r²SCAN+rVV10 run on short-circuited Ru(0001)/Pca2_1-Hf₀.₅Zr₀.₅O₂(111)/Ru(0001) heterostructure, 6 cation planes thick, ordered alloy, hcp Ru strained to fit the film, abrupt single-domain model, polarization counted from cubic fluorite, with Ta in place of the metal of the electrode's first plane at its top interface (remark: not checked against measurements; an electrode reconstructed) finished: average electron barrier of the two contacts, poled up minus poled down = -0.17 eV, Eup − E_down per unit area = 0.21 J/m2, voltage on the top electrode that equalizes the depths of the two ferroelectric wells, to first order = -0.31 V